Calculated properties

rev-vdW-DF2 run on (111) face of bare aluminum, ordered monolayer of the phosphonic acid C8H19O3P (R-PO(OH)2 → RPO3H* + ½ H2, R = octyl), 3.63 molecules/nm², 1 per cell (remark: not checked against measurements) finished: bare-substrate work function = 4.30 eV